Computed values

## thermal ALD of PtSi on Si-terminated PtSi(011) (axes b < a < c) from Pt(MeCp)(CH3)3, then SiHCl3, then H2, doses: 10 Pa for 2 s then 100 Pa for 10 s then 100 Pa for 10 s, with 5 s purges
a mean-field microkinetic model on RPBE//rev-vdW-DF2 (worse than guessing on published processes) results
remark: this model missed its lab check; growth from the precursor alone may be false; the model has no sink for the precursor's carbon, so any that stays limits growth; saturation is unsure, as dense layers rebuild the surface; no growth of PtSi; that may be false, as this functional puts deposition too far uphill
net Pt gain per ALD cycle at a substrate temperature of 100 °C: 0.00 atoms/nm²
net Si gain per ALD cycle at a substrate temperature of 100 °C: 0.00 atoms/nm²
net Pt gain per ALD cycle at a substrate temperature of 200 °C: 0.00 atoms/nm²
net Si gain per ALD cycle at a substrate temperature of 200 °C: 0.00 atoms/nm²
net Pt gain per ALD cycle at a substrate temperature of 300 °C: 0.00 atoms/nm²
net Si gain per ALD cycle at a substrate temperature of 300 °C: 0.00 atoms/nm²